First-principles data

r²SCAN predicts that AsPRh6Si (space group Imm2) has a formation energy of -0.71 eV per atom.

r2SCAN+rVV10 gives Cl6InLiTl2 (space group Fm-3m) a formation energy of -1.52 eV per atom.

r2SCAN+U predicts that FeO6Sr2Ti (space group P4/mmm) has a formation energy of -2.84 eV per atom.

r2SCAN+rVV10 gives Nb2Sn5 (space group F222) a formation energy of -0.09 eV per atom.